Computed values

According to transition-state theory on optB88-vdW//r2SCAN+rVV10, WF6 adsorbed on a full inhibitor layer of aniline (bound by aniline + OH* → C6H6N* + H2O; 4.5 per nm²), less one molecule per cell, on non-crystalline Al2O3 with 7.2 surface OH groups per square nanometer (surface cell area 1.11 nm², p = 10 Pa) (remark: not checked against measurements; one patch of a glass that a learned potential made; the slab has a lower form; with estimated vibrations) has a lg θ_eq for molecular adsorption at 400 °C, with no reactions considered of -8.3.
At the transition-state theory on optB88-vdW//r2SCAN+rVV10 level, tetrakis(dimethylamido)hafnium adsorbed on a full inhibitor layer of (dimethylamino)trimethylsilane (bound by SiMe3(NMe2) → SiC5H14N* + ½ H2; 2.0 per nm²) on bare Mo(110) (1.54 nm² cell, gas at 10 Pa) (remark: not checked against measurements; with estimated vibrations) shows a lg θ_eq for molecular adsorption at 250 °C, with no reactions considered of -8.6.
According to transition-state theory on r2SCAN+rVV10, MoOCl4 adsorbed on bare Co(0001) surface (surface cell area 0.84 nm², p = 10 Pa) (remark: the adsorbed molecule has a nearly broken bond) has a lg θ_eq for molecular adsorption at 250 °C, with no reactions considered of 0.0.
At the transition-state theory on rev-vdW-DF2//r2SCAN+rVV10 level, H2O adsorbed on a full inhibitor layer of bis(dimethylamino)dimethylsilane (bound by SiMe2(NMe2)2 + H* → SiC4H12N* + C2H7N; 2.0 per nm²) on non-crystalline TiO2 with 4.1 surface OH groups per square nanometer (surface cell area 1.46 nm², p = 10 Pa) (remark: r2SCAN+rVV10 missed its lab check on layers' densities and losses; one patch of a glass that a learned potential made) shows a lg θ_eq for molecular adsorption at 250 °C, with no reactions considered of -7.1.
At the transition-state theory on optB88-vdW//r2SCAN+rVV10 level, p-toluidine adsorbed on amorphous Si3N4 surface with 4.3 NH2 nm⁻² and 4.3 NH nm⁻² (surface cell area 1.16 nm², p = 10 Pa) (remark: not checked against measurements; one patch of a glass that a learned potential made; the slab has a lower form) shows a lg θ_eq for molecular adsorption at 250 °C, with no reactions considered of -5.2.
According to transition-state theory on rev-vdW-DF2//r2SCAN+rVV10, MoCl5 adsorbed on a full inhibitor layer of ethanol (bound by EtOH + OH* → C2H5O* + H2O; 5.9 per nm²) on non-crystalline HfO2 with 6.7 surface OH groups per square nanometer (surface cell area 1.19 nm², p = 10 Pa) (remark: not checked against measurements; one patch of a glass that a learned potential made; with estimated vibrations) has a lg θ_eq for molecular adsorption at 400 °C, with no reactions considered of -8.9.
According to transition-state theory on rev-vdW-DF2//r2SCAN+rVV10, H2 adsorbed on a full inhibitor layer of (dimethylamino)trimethylsilane (bound by SiMe3(NMe2) + H* → SiC3H9* + C2H7N; 2.7 per nm²) on amorphous WO3 with 4.1 OH/nm² (model of the native oxide on W) (surface cell area 1.46 nm², p = 10 Pa) (remark: r2SCAN+rVV10 missed its lab check on layers' densities and losses; one patch of a glass that a learned potential made) has a lg θ_eq for molecular adsorption at 250 °C, with no reactions considered of -7.8.
According to transition-state theory on HSE06-D3(BJ)//r2SCAN+rVV10, MoO2Br2 adsorbed on a full inhibitor layer of (dimethylamino)trimethylsilane (bound by SiMe3(NMe2) + H* → SiC3H9* + C2H7N; 2.8 per nm²) on non-crystalline SiO2 with 4.1 surface OH groups per square nanometer (surface cell area 1.45 nm², p = 10 Pa) (remark: not checked against measurements; one patch of a glass that a learned potential made; the slab has a lower form; with estimated vibrations) has a lg θ_eq for molecular adsorption at 400 °C, with no reactions considered of -9.2.
According to transition-state theory on r2SCAN+rVV10, phenylphosphonic acid adsorbed on bare Ru(0001) surface (surface cell area 1.01 nm², p = 10 Pa) has a lg θ_eq for molecular adsorption at 250 °C, with no reactions considered of 0.0.
According to transition-state theory on optB88-vdW//r2SCAN+rVV10, aniline adsorbed on bare Cu(110) surface (surface cell area 1.08 nm², p = 10 Pa) (remark: not checked against measurements) has a lg θ_eq for molecular adsorption at 250 °C, with no reactions considered of -2.5.
According to transition-state theory on optB88-vdW//r2SCAN+rVV10, HfCl4 adsorbed on a full inhibitor layer of aniline (bound by aniline → aniline*; 1.8 per nm²), less one molecule per cell, on bare Pt(111) surface (surface cell area 1.67 nm², p = 10 Pa) (remark: not checked against measurements; with estimated vibrations) has a lg θ_eq for molecular adsorption at 250 °C, with no reactions considered of 0.0.
At the transition-state theory on HSE06-D3(BJ)//r2SCAN+rVV10 level, dicarbonyl(cyclopentadienyl)(ethyl)ruthenium adsorbed on Cu2O(100) model of the Cu native oxide, with 5.6 bridging OH sites per nm² (surface cell area 1.43 nm², p = 10 Pa) (remark: not checked against measurements) shows a lg θ_eq for molecular adsorption at 250 °C, with no reactions considered of -5.7.
At the transition-state theory on r2SCAN+rVV10 level, RuO4 adsorbed on a-MoO3 with 4.1 OH/nm² (Mo native oxide model) (surface cell area 1.46 nm², p = 10 Pa) (remark: not checked against measurements; one patch of a glass that a learned potential made) shows a lg θ_eq for molecular adsorption at 250 °C, with no reactions considered of -6.8.
According to transition-state theory on rev-vdW-DF2//r2SCAN+rVV10, bis(ethylbenzene)molybdenum adsorbed on a full inhibitor layer of bis(dimethylamino)dimethylsilane (bound by SiMe2(NMe2)2 → SiC4H12N* + C2H6N*; 1.3 per nm²) on bare W(110) surface (surface cell area 1.48 nm², p = 10 Pa) (remark: not checked against measurements; a structure isn't fully relaxed; with estimated vibrations) has a lg θ_eq for molecular adsorption at 250 °C, with no reactions considered of -8.8.
At the transition-state theory on optB88-vdW//r2SCAN+rVV10 level, tricarbonyl(trimethylenemethane)ruthenium adsorbed on a full inhibitor layer of 1,2,4-triazole (bound by triazole → C2H2N3* + ½ H2; 5.6 per nm²) on pristine TiN(100) (surface cell area 1.78 nm², p = 10 Pa) (remark: not checked against measurements; with estimated vibrations) shows a lg θ_eq for molecular adsorption at 250 °C, with no reactions considered of -7.3.
At the transition-state theory on r2SCAN+rVV10 level, tricarbonyl(trimethylenemethane)ruthenium adsorbed on a full inhibitor layer of butylphosphonic acid (bound by BuPO3H2 → PC4H10O3* + H*; 3.8 per nm²), less one molecule per cell, on bare C54-TiSi2(001) (1.57 nm² cell, gas at 10 Pa) (remark: not checked against measurements; the slab has a lower form; with estimated vibrations) shows a lg θ_eq for molecular adsorption at 250 °C, with no reactions considered of -7.9.